Calculated properties

Task: estimate the PET-OMat-S (machine-learned potential) result for rocksalt BN (remark: doubtful: it includes the strain energy of another functional's geometry).
Answer: energy relative to the P63/mmc structure 1823 meV/atom